Computed values

A Hf atom (bonded to 6 O at 1.99 to 2.30 Å and 1 Hf at 3.52 Å; 2.1 Å from the defect's centre; 4.0 Å into the orthorhombic Hf0.5Zr0.5O2 from the interface) at an O vacancy (charge -2; 5.7 Å into the orthorhombic Hf0.5Zr0.5O2 from the interface) in a stack of orthorhombic Hf0.5Zr0.5O2(100) slab supported on non-crystalline SiO2 was studied in PBEsol ΔSCF on HSE06 geometries (remark: atoms' shifts narrowly missed their lab check; one small model of the interface; the alloy is an ordered stand-in; the frozen core made Hf's shifts 21% too large in test molecules), where its core-level Hf 4f binding-energy shift (relative to the same atom without the defect) equals -1.12 eV, its initial-state part of the Hf 4f shift (relative to the same atom without the defect) equals -0.57 eV and its final-state (screening) part of the Hf 4f shift (relative to the same atom without the defect) equals -0.55 eV. Within HSE06 ΔSCF, a Hf atom (bonded to 5 O at 1.99 to 2.25 Å and 1 N at 2.25 Å; bonded to the added N; 0.6 Å into the amorphous HfO2 from the interface) at an O vacancy with added NH (charge 0; 1.0 Å into the amorphous In2O3 from the interface) in a stack of a-HfO2/a-In2O3 stack (remark: atoms' shifts narrowly missed their lab check; one small model of the interface; the frozen core made Hf's shifts 21% too large in test molecules) is found to have a core-level Hf 4f binding-energy shift (relative to the mean line inside the amorphous HfO2 without the defect) of -0.08 eV. Within PBEsol ΔSCF on r²SCAN geometries, Si on the Hf site complexed with the O vacancy in monoclinic hafnium dioxide in P2_1/c, #14 (charge 0, on the O site with 3 Hf at 2.04 to 2.14 Å, atom: Hf with 6 O at 2.01 to 2.16 Å, 2.2 Å from the defect) (remark: such values missed their lab check, which had only other elements; the frozen core may make Hf's shifts 10 to 20% too large) is found to have a core-level Hf 4f binding-energy shift (relative to the perfect crystal) of 0.20 eV. Within r²SCAN ΔSCF on HSE06 geometries, a Hf atom (bonded to 5 O at 1.97 to 2.17 Å; 2.3 Å from the defect's centre; 1.2 Å into the monoclinic HfO2 from the interface) at an O vacancy (charge +2; 0.5 Å into the monoclinic HfO2 from the interface) in a stack of monoclinic HfO2(001)/amorphous SiO2 stack (remark: atoms' shifts narrowly missed their lab check; one small model of the interface; atoms move off their sites; the frozen core made Hf's shifts 21% too large in test molecules) is found to have a core-level Hf 4f binding-energy shift (relative to the mean line inside the monoclinic HfO2 without the defect) of 1.25 eV. Within HSE06 ΔSCF, a Hf atom (bonded to 7 O at 1.97 to 2.50 Å; 3.4 Å from the defect's centre; 1.0 Å into the amorphous HfO2 from the interface) at interstitial H (charge +1; 1.9 Å into the amorphous Al2O3 from the interface) in a stack of a-HfO2/a-Al2O3 stack (remark: atoms' shifts narrowly missed their lab check; one small model of the interface; the frozen core made Hf's shifts 21% too large in test molecules) is found to have a core-level Hf 4f binding-energy shift (relative to the mean line inside the amorphous HfO2 without the defect) of 0.66 eV. A Hf atom (bonded to 7 O at 2.07 to 2.38 Å and 1 F at 2.61 Å; bonded to the added F; 3.4 Å into the amorphous HfO2 from the electrode's outer plane) at F on O's site (1.9 Å into the amorphous HfO2 from the electrode's outer plane) in a stack of amorphous HfO2 between TiN(001) electrodes with 5.2 more O per nm² was studied in LAK ΔSCF on r²SCAN geometries (remark: atoms' shifts narrowly missed their lab check; one small model of the interface; the stack has a lower, rebuilt form; a final state screened by an electron from the metal, up to 1 eV under the poorly screened one; the frozen core made Hf's shifts 21% too large in test molecules), where its core-level Hf 4f binding-energy shift (relative to the same atom without the defect) equals 0.06 eV. A Hf atom (bonded to 7 O at 2.02 to 2.49 Å; 2.4 Å from the defect's centre; 3.0 Å into the amorphous HfO2 from the electrode's outer plane) at an O vacancy (2.0 Å into the amorphous HfO2 from the electrode's outer plane) in a stack of amorphous HfO2 capacitor with TaN(001) electrodes and 4.8 excess O atoms per nm² was studied in LAK ΔSCF on r²SCAN geometries (remark: atoms' shifts narrowly missed their lab check; one small model of the interface; the stack has a lower, rebuilt form; includes a wider rearrangement of the stack; atoms move off their sites; a lower structure may be missing; without the defect, a final state screened by an electron from the metal, up to 1 eV under the poorly screened one; a final state screened by an electron from the metal, up to 1 eV under the poorly screened one; the frozen core made Hf's shifts 21% too large in test molecules), where its core-level Hf 4f binding-energy shift (relative to the same atom without the defect) equals 0.07 eV. Within PBEsol ΔSCF on HSE06 geometries, a Hf atom (bonded to 5 O at 1.96 to 2.11 Å; 2.0 Å into the amorphous HfO2 from the interface) in a stack of HfO2 film on the In-terminated InP(001) substrate (remark: atoms' shifts narrowly missed their lab check; one small model of the interface; the frozen core made Hf's shifts 21% too large in test molecules) is found to have a core-level Hf 4f binding-energy shift (relative to the mean line inside the amorphous HfO2) of -0.28 eV, an initial-state part of the Hf 4f shift (relative to the mean line inside the amorphous HfO2) of -0.23 eV and a final-state (screening) part of the Hf 4f shift (relative to the mean line inside the amorphous HfO2) of -0.05 eV. Within r²SCAN ΔSCF on HSE06 geometries, a Hf atom (bonded to 6 O at 2.01 to 2.20 Å; 5.0 Å into the amorphous HfO2 from the SiO2/HfO2 interface nearest the channel's upper face) in a stack of (110) silicon with HfO2 over an interlayer of SiO2 (remark: atoms' shifts narrowly missed their lab check; one small model of the interface; a final state kept from drawing electrons into an empty level; the frozen core made Hf's shifts 21% too large in test molecules) is found to have a core-level Hf 4f binding-energy shift (relative to the mean line inside the amorphous HfO2) of 0.16 eV. A Hf atom (bonded to 6 O at 1.99 to 2.27 Å; 2.6 Å from the defect's centre; 5.1 Å into the amorphous HfO2 from the interface) at interstitial H (charge +1; 5.9 Å into the amorphous HfO2 from the interface) in a stack of amorphous HfO2 film on a monolayer of MoS2 was studied in PBEsol ΔSCF on HSE06+D3(BJ) geometries (remark: atoms' shifts narrowly missed their lab check; one small model of the interface; the frozen core made Hf's shifts 21% too large in test molecules), where its core-level Hf 4f binding-energy shift (relative to the same atom without the defect) equals 0.43 eV, its initial-state part of the Hf 4f shift (relative to the same atom without the defect) equals 0.45 eV and its final-state (screening) part of the Hf 4f shift (relative to the same atom without the defect) equals -0.02 eV. A Hf atom (bonded to 7 O at 1.98 to 2.59 Å; 4.8 Å into the amorphous HfO2 from the interface at the Ga face (0001) of GaN) in a stack of HfO2 on (0001) GaN was studied in r²SCAN ΔSCF on HSE06 geometries (remark: atoms' shifts narrowly missed their lab check; one small model of the interface; the frozen core made Hf's shifts 21% too large in test molecules), where its core-level Hf 4f binding-energy shift (relative to the mean line inside the amorphous HfO2) equals 0.22 eV. A Hf atom (bonded to 7 O at 2.06 to 2.27 Å; 5.2 Å into the amorphous HfO2 from the interface) in a stack of HfO2 on (110) GaAs was studied in r²SCAN ΔSCF on HSE06 geometries (remark: atoms' shifts narrowly missed their lab check; one small model of the interface; a final state kept from drawing electrons into an empty level; the frozen core made Hf's shifts 21% too large in test molecules), where its core-level Hf 4f binding-energy shift (relative to the mean line inside the amorphous HfO2) equals 0.18 eV. Within PBEsol ΔSCF on r²SCAN geometries, Hf on the Al site in α-aluminium oxide (charge -1, atom: Hf with 6 O at 2.03 to 2.22 Å, part of the defect) (remark: such values missed their lab check, which had only other elements; the frozen core may make Hf's shifts 10 to 20% too large) is found to have a core-level Hf 4f binding-energy shift (relative to Hf on Al's site at charge +1) of -2.62 eV. A Hf atom (bonded to 5 O at 2.02 to 2.17 Å and 1 H at 2.24 Å; bonded to the added H; 0.3 Å into the amorphous HfO2 from the interface) at an O vacancy with added 2 H (charge +2; 0.1 Å into the amorphous InGaZn4O7 from the interface) in a stack of amorphous HfO2 on amorphous InGaZn4O7 was studied in PBEsol ΔSCF on HSE06 geometries (remark: atoms' shifts narrowly missed their lab check; one small model of the interface; includes a wider rearrangement of the stack; the frozen core made Hf's shifts 21% too large in test molecules), where its core-level Hf 4f binding-energy shift (relative to the same atom without the defect) equals 0.31 eV, its initial-state part of the Hf 4f shift (relative to the same atom without the defect) equals 0.40 eV and its final-state (screening) part of the Hf 4f shift (relative to the same atom without the defect) equals -0.09 eV. A Hf atom (bonded to 5 O at 2.04 to 2.21 Å and 1 Si at 2.93 Å; 1.9 Å from the defect's centre; 2.5 Å into the amorphous HfO2 from the interface) at an O vacancy (charge 0; 0.9 Å into the amorphous HfO2 from the interface) in a stack of HfO2/Si(001) was studied in HSE06 ΔSCF (remark: atoms' shifts narrowly missed their lab check; one small model of the interface; the frozen core made Hf's shifts 21% too large in test molecules), where its core-level Hf 4f binding-energy shift (relative to the same atom without the defect) equals -0.20 eV. Within r²SCAN ΔSCF, a vacancy of O next to a vacancy of O in HfZrO4 in Pc (polar orthorhombic phase, Hf and Zr in alternate (001) planes, charge +2, on the O site with 2 Hf at 2.04 to 2.13 Å and 1 Zr at 2.17 Å and the O site with 2 Hf at 2.12 to 2.24 Å and 2 Zr at 2.15 to 2.26 Å, atom: Hf with 6 O at 2.05 to 2.72 Å, 1.9 Å from the defect) (remark: such values missed their lab check, which had only other elements; the frozen core may make Hf's shifts 10 to 20% too large) is found to have a core-level Hf 4f binding-energy shift (relative to the perfect crystal) of 0.04 eV, an initial-state part of the Hf 4f shift (relative to the perfect crystal) of 0.44 eV and a final-state (screening) part of the Hf 4f shift (relative to the perfect crystal) of -0.40 eV. A Hf atom (bonded to 6 O at 2.04 to 2.32 Å and 1 Pt at 3.44 Å; 3.3 Å into the amorphous HfO2 from the electrode's outer plane) in a stack of Pt/a-HfO2/Pt junction with (111)-oriented electrodes was studied in LAK ΔSCF on r²SCAN geometries (remark: atoms' shifts narrowly missed their lab check; one small model of the interface; the stack has a lower, rebuilt form; the shift's zero is unsure by a few tenths of an eV; the frozen core made Hf's shifts 21% too large in test molecules), where its core-level Hf 4f binding-energy shift (relative to the mean line 3 to 5.5 Å from the metal in the amorphous HfO2) equals 0.06 eV. A Hf atom (bonded to 7 O at 2.04 to 2.29 Å; 6.4 Å into the orthorhombic Hf0.5Zr0.5O2 from the interface) in a stack of orthorhombic Hf0.5Zr0.5O2(100) on amorphous Al2O3 was studied in HSE06 ΔSCF (remark: atoms' shifts narrowly missed their lab check; one small model of the interface; the alloy is an ordered stand-in; the frozen core made Hf's shifts 21% too large in test molecules), where its core-level Hf 4f binding-energy shift (relative to the mean line inside the orthorhombic Hf0.5Zr0.5O2) equals 0.01 eV. Within r²SCAN ΔSCF on HSE06 geometries, a Hf atom (bonded to 5 O at 1.97 to 2.18 Å; 4.4 Å into the amorphous HfO2 from the interface) in a stack of a-HfO2/a-InGa3Zn2O8 stack (remark: atoms' shifts narrowly missed their lab check; one small model of the interface; the frozen core made Hf's shifts 21% too large in test molecules) is found to have a core-level Hf 4f binding-energy shift (relative to the mean line inside the amorphous HfO2) of -0.13 eV.